First-principles data

A hafnium atom occupying an yttrium lattice site in cubic yttria (Y sublattice position coordinated by 6 O atoms, mean separation 2.28 Å, total spin magnetization 0 μB (charge state +1), 1 μB (charge state 0), metastable state of the +1 defect) was studied in HSE06, where its generalised configuration coordinate offset ΔQ between the +1 and 0 charge states equals 2.82 amu^½ Å and its peak atomic displacement for the +1/0 charge-state pair equals 0.14 Å. Within r2SCAN+rVV10, a 2-atom Ru cluster adsorbed on H-passivated Ge(100)-2×1, one H bonded to every dimer atom (most stable isomer identified, with any surface reaction) (remark: an atom lies within the surface; it reacts with the surface, and a lower structure may well be missing) is found to have a minimum Ru–Ru distance within the cluster of 2.99 Å, an overall charge state of the cluster from Bader charge analysis of -0.36 e and a cluster–support adhesion energy, E_adh (gas-phase cluster fixed in the adsorbed geometry as reference, positive for binding) of 7.92 eV. Within PBEsol, a CuGaP2Se6 monolayer with the CuInP2S6 prototype structure (undistorted form, cell fixed to the polar phase) (remark: not checked against measurements) is found to have an E_rel (reference: polar phase) of 28.77 meV per 10-atom cell. Within r2SCAN on HSE06 geometries, Zn on Ga's site next to a vacancy of Ga in wurtzite GaN [P63mc] (charge -1, spin 3/2, about C1 symmetry, nucleus: Ga with 4 N at 1.93 to 1.95 Å, 5.16 Å from the atom with the most spin) (remark: the isotropic part lacks core polarization; in a test radical the isotropic part was over 25% off the all-electron value) is found to have an isotropic hyperfine parameter a(⁶⁹Ga) of -34.5 MHz and a b(⁶⁹Ga) (axial hf term, A∥ = a + 2b) of 1.01 MHz. A surface Zr atom (bonded to 6 O, and to O of the adsorbate; 1.6 Å below the adsorbate-free surface's top heavy atom; one of 2 alike) beside intact adsorbed Si(nPr)(OMe)3 on hydroxylated monoclinic ZrO2(-111), with 4.5 bridging OH per nm² (coverage 0.75 per nm²) was studied in r2SCAN+rVV10 (remark: a bond of the surface opens), where its Zr-O bond length (min) equals 2.04 Å, its longest Zr–O bond equals 2.28 Å and its r(Zr_surf–O_ads) equals 2.26 Å. A fluorine atom occupying an oxygen lattice site in α-aluminum oxide (μ_tot(q = 0) = 1 μB, μ_tot(q = -1) = 0 μB) was studied in HSE06 (remark: one charge is never the lowest (negative U); it has rearranged away from the named sites; one vibration describes it poorly; from an extrapolated curve; such values missed their lab check), where its S (q = -1, from the q = 0 geometry) equals 46. the gas-phase ion-pair formation e⁻ + WO2(NEt2)2 → WO2(NEt2)⁻ + NEt2⁺ (rearranged) + e⁻ was studied in r2SCAN-D4//ωB97X-D3(BJ) (remark: not checked against measurements), where its thermodynamic threshold (T = 0 K) equals 7.44 eV. Si-terminated HfSi(210) (lattice constants b < c < a) with adsorbed SiCl2 was studied in RPBE//rev-vdW-DF2 (remark: the same calculation in rev-vdW-DF2 missed its lab check on binding energies), where its ΔG_ads (harmonic approximation, 200 °C, 10 Pa) equals -0.38 eV, its ΔG_ads (harmonic approximation, 300 °C, 10 Pa) equals -0.12 eV and its ΔG_ads (harmonic approximation, 400 °C, 10 Pa) equals 0.13 eV. the splitting of Si(CH3)2(NH2)-NHSiH3 (model cluster for SiCN) at its Si–N bond by the HF2⁻ anion together with the NH4⁺ cation in aqueous medium (1 M pre-complexed etchant, +3 explicit H2O, associative route) was studied in ωB97M-V/SMD//B3LYP-D4 (remark: this method missed its lab check; probably overstates the barrier, as another protonated group would leave first; ωB97M-V's Si-N barriers are far below those from measured etch rates), where its gas-phase electronic energy term in the Gibbs free energy barrier ΔG‡ at 25 °C equals 27.4 kJ mol⁻¹, its continuum solvation term of the activation Gibbs energy ΔG‡ at 25 °C equals 14.3 kJ mol⁻¹, its vibrational zero-point term in the activation Gibbs energy at T = 25 °C equals -8.0 kJ mol⁻¹, its thermal correction to ΔH‡ at 25 °C (ZPE not included) equals -0.1 kJ mol⁻¹ and its −TΔS‡ at 25 °C equals -0.4 kJ mol⁻¹. the reaction Al(iPr-amd)(CH3)2* → Al(iPr-amd)(CH3)* + CH3* on Al/Cu-terminated η2-CuAl(001) (axes b < c < a) (iPr-amd: N,N'-diisopropylacetamidinate) was studied in r2SCAN+rVV10//rev-vdW-DF2 (remark: the same calculation in rev-vdW-DF2 missed its lab check), where its activation energy from the adsorbed reactant equals 0.06 eV and its transition-state level on the energy profile, with the gas-phase reactant as zero equals -1.25 eV. Within r2SCAN+rVV10//rev-vdW-DF2, the reaction Al(CH3CH(CH2)CH3)3* → Al(CH3CH(CH2)CH3)2* + CH3CH(CH2)CH3* on Al/Cu-terminated θ-CuAl2(101) (remark: this method puts whole depositions too far uphill) is found to have a ΔEr (each adsorbed species calculated separately) of -0.83 eV. the addition of neutral H4SiO4 to [MoO(OH)3(H2O)] yielding [MoO(H3SiO4)(OH)2(H2O)2] in aqueous medium (ligand, in any protonation state: silicate) was studied in ωB97M-V/SMD//B3LYP-D4 with 12 explicit outer waters (remark: not checked against measurements, and ωB97M-V/SMD's mean absolute error on binding constants is 2.5 log units), where its log K at 25 °C equals -0.1 and its ΔG° of reaction at 25 °C equals 0.5 kJ mol⁻¹. Within PBEsol at r2SCAN's lattice, a chlorine–phosphorus defect pair (Cl_C–P_Si) in 4H-silicon carbide (4H polytype, charge 0, Cs symmetry, local vibrational mode: the 2nd highest of 3, mostly of atoms other than the defect's P, in a phonon gap) (remark: its lab check passed, but had no case like this) is found to have a mode frequency (harmonic) of 660 1/cm. One impact of a neutral 15 eV Ar atom on Si0.5Ge0.5(100)-(2×1), with one Cl on each dimer atom (incident along the normal, on a line that passes 0.53 Å from Cl 2.0 Å above the top and 1.22 Å from Ge at the top, slab at 0 K, at the moment of the greatest force on the projectile) was studied in r2SCAN+rVV10 on r2SCAN geometries (remark: not checked against measurements; one trajectory, not a mean), where its E_pot relative to the resting slab plus the isolated projectile equals 7.54 eV. Within HSE06 on r2SCAN+rVV10 geometries, antipolar orthorhombic (Pbca) ZrO2 doped with 6.25 cat.% Ga, charge-compensated by oxygen vacancies on 1.56% of the O sites (epitaxially strained to the (001) plane of the polar phase at -2% biaxial strain, in its own lowest-energy orientation, single Zr30Ga2O63 SQS) (remark: not checked against measurements) is found to have a HOMO offset relative to the polar Pca2_1 film, with levels aligned at the anions of -0.07 eV and a ΔEC relative to the polar Pca21 film (aligned at the anions) of -0.13 eV. a single F atom adsorbed on Au(111) was studied in transition-state theory on PBEsol with r2SCAN+rVV10's prefactor (remark: the same calculation in r2SCAN+rVV10 missed its lab check on barriers; only a scale, as the barrier is under 3 kT), where its hopping rate per path in the easiest direction at 100 °C equals 3e+11 s⁻¹, its hopping rate per path in the easiest direction at 250 °C equals 6.1e+11 s⁻¹ and its hopping rate per path in the easiest direction at 400 °C equals 9e+11 s⁻¹. Within binary-encounter-Bethe (BEB) theory on G0W0 levels//ωB97X-D3(BJ), gaseous SnF2(OH)2 (name: difluorodihydroxotin) (remark: not checked against measurements) is found to have an electron-impact TICS at 15 eV of 0.275 Å², an electron-impact TICS at 20 eV of 1.88 Å², an electron-impact TICS at 30 eV of 4.77 Å², an electron-impact TICS at 50 eV of 7.72 Å², an electron-impact TICS at 70 eV of 8.82 Å² and an electron-impact TICS at 100 eV of 9.18 Å². SiH2(NH2)-SiH3 (solvent: water) (starting species, no attack yet on the dash-marked bond) was studied in B3LYP-D4/C-PCM, where its Si–Si distance to the leaving group equals 2.358 Å. Within harmonic transition-state theory on RPBE//rev-vdW-DF2, the reaction Rh(acac)(CO)2* → Rh(acac)(CO)* + CO* on Rh(111) precovered with 5.1 C2H5 per nm² (1.57 nm² cell, acac: acetylacetonate) (remark: may be too fast, as any rise to the separated fragments isn't counted; the reactant is unbound in this method, so this means little) is found to have a log10 of the rate constant of the forward reaction in s⁻¹ at 200 °C of 9.9, a log10 of the rate constant of the forward reaction in s⁻¹ at 300 °C of 10.4 and a log10 of the rate constant of the forward reaction in s⁻¹ at 400 °C of 10.8. a regular C-O bond near the SiO2/4H-SiC(1-100) interface (0.4 Å into the amorphous SiO2 from interface 1, total charge 0, reaction: C-O + H2O → C-OH + H-O) was studied in r2SCAN+rVV10 (remark: one path at one site in one model; may include a change elsewhere in the stack; the reactants have a lower arrangement; the products have a lower arrangement; not checked against measurements), where its energy of reaction (final minus initial state) equals 0.52 eV. The titanium vacancy in antiferrodistortive STO (N↑ − N↓ equivalent to 0 μB at q = -2 and 1 μB at q = -3, higher-lying local minimum at q = -2) was studied in r2SCAN (remark: one charge is never the lowest (negative U); depends on the cell's size; may include a distortion of the host itself; from an extrapolated curve; such values missed their lab check), where its energy released on relaxing charge state -2 from the equilibrium geometry of charge state -3 to its own equals 2.95 eV and its energy released on relaxing charge state -3 from the equilibrium geometry of charge state -2 to its own equals 3.57 eV. Within r2SCAN, an O atom (bonded to 3 In; to 4 In without the defect; 3.04 Å from the defect) at interstitial H (charge -1; as a hydroxyl; nearest metals In at 2.6 Å, In at 2.7 Å, In at 2.7 Å, In at 2.7 Å and In at 2.9 Å) in In2O3 in the amorphous phase (remark: such values missed their lab check; a learned potential made the glass; it may ionize in a larger cell; metals trap two of the electrons, and in HSE06 such forms are almost never as stable as charge +1) is found to have a ¹⁷O quadrupolar coupling constant C_Q of 4.93 MHz and an EFG tensor asymmetry of 0.46. The removal of one surface atom as NO(g) on clean ZrN(100) surface after uptake of 19.1 O atoms/nm² (0.84 nm² surface cell) was studied in r2SCAN+rVV10 (remark: not checked against measurements; a rebuilt layer, which a real surface needn't reach; an upper bound; the slab may be too thin), where its ΔE_removal at the most favorable site found, with any ligands drawn from the surface equals 3.74 eV. Within HSE06, Hf on Ga's site in zinc-blende GaP [F-43m] (charge 0, spin 1/2, about D2 symmetry, nucleus: Ga with 4 P at 2.35 to 2.36 Å, 3.9 Å from the atom with the most spin, mean of 4 alike, the higher in isotropic coupling's size of 2 such) is found to have a N↑ − N↓ in the atom's Voronoi cell of 0.011 electrons, a l = 0 projected spin population in the atom's PAW sphere of 0.006 electrons and a p-projected spin magnetization within the atom's PAW sphere of 0.004 electrons. The recoil ejection of N from the surface of bare TiN(111), ending in Ti (primary knock-on atom N, 1.14 Å deeper than the outermost atom, 6 N–Ti bonds to the slab, directed along the normal toward vacuum, 0.93 nm² cell, 0 K) was studied in r2SCAN molecular dynamics (remark: not checked against measurements; r2SCAN probably overstates the slab's magnetism; it probably has to squeeze past another atom), where its threshold recoil energy Eth equals 9.47 eV and its recoil threshold in units of the frozen-atom removal energy equals 1.09. a regular Si-O bond near the interface of amorphous HfO2 on amorphous SiO2 (1.3 Å into the amorphous SiO2 from interface 1, total charge 0, reaction: among the atoms of Si-O + HCl, a step that breaks Cl-H and forms O-H and Si-Cl) was studied in HISS (remark: one path at one site in one model; not checked against measurements), where its initial-state energy relative to the isolated neutral site and gas-phase HCl equals 0.67 eV and its energy of the final state with respect to the neutral site plus free HCl equals 3.28 eV. Brittle cleavage parallel to the (111) crystallographic plane of tantalum nitride [Fm-3m, cubic] (cleaved between atomic layers 1.27 Å apart, one surface Ta-terminated and the other N-terminated) was studied in r2SCAN (remark: not checked against measurements; in r2SCAN the structure is unstable, or nearly so, even before it's strained), where its peak tensile stress in unrelaxed cleavage equals 42.6 GPa and its separation δ at maximum traction equals 0.6 Å. An O atom (bonded to 2 Ga and 1 Zn; 1.85 Å from the defect) at an O vacancy (charge +2; the missing O was bonded to 2 Ga and 1 Zn; nearest metals Ga at 1.6 Å, Ga at 2.0 Å, Zn at 2.4 Å, Ga at 3.3 Å and Zn at 3.3 Å) in amorphous phase of In-Ga-Zn-O with 1:3:6 cation stoichiometry was studied in HSE06 on r2SCAN geometries (remark: such values missed their lab check; a learned potential made the glass; includes a lasting rearrangement of the glass), where its ¹⁷O quadrupolar coupling constant C_Q equals -4.82 MHz. Within r2SCAN molecular dynamics, the recoil ejection of H from the surface of aminated m-HfO2(001) surface, with 3.8 nm⁻² bridging NH2 and 3.8 nm⁻² bridging OH (single recoil event of 6.002 eV, H knocked outward at 0° to the surface normal, starting 1.39 Å below the highest atom, 1 H-O bond to the substrate, 1.06 nm² supercell at 0 K) is found to have an E_kin,⊥ of the H atom at 40.21 fs of 0.18 eV. Within r2SCAN+rVV10, polar o-HfO2 co-doped on the cation sublattice with Ca (6.25%) and Nb (12.5%) (stress-free, Hf26Nb4Ca2O64 SQS supercell, one configuration) is found to have an effective coordination number of Nb of 6.3, a d_mean(Nb), bond length of 2.038 Å, an effective coordination number of Hf of 6.7, a d_mean(Hf), bond length of 2.128 Å, an effective coordination number of Ca of 6.8 and a d_mean(Ca), bond length of 2.291 Å. substitutional Mn (for Sc) at the Al3Sc(111)‖BLG coincidence interface (one solute in every 0.87 nm², 3:16 surface cells coincident, 30° twist, graphene lattice strained by 1.8% and 1.8%) was studied in r2SCAN+rVV10 (remark: not checked against measurements; an idealized interface, with no sites tried inside the graphene), where its segregation energy at the most stable site, relative to a substitutional site in bulk Al3Sc (negative = favorable segregation) equals -0.57 eV. Within PBEsol + Landauer transport, W in the core of the Σ13 (431)[-111] STGB in FCC Cu (substitutional (Cu replaced), solute loading 3.07 atoms per nm²) (remark: the same calculation in r2SCAN missed its lab check on pure metals' clean boundaries; may not be converged) is found to have an impurity-induced excess boundary resistance (resistance × area) of 0.83 fΩ m², an AR of 0.971 fΩ m², a mean electron reflection probability of 52.9 % and a Landauer conductance per unit cross-sectional area of 0.5449 ×10¹⁵ S/m².